Simulation summary

## CdHgS2 [P4/mmm]
PET-MAD-S 1.6 (machine-learned potential) results
formation energy: -0.42 eV/atom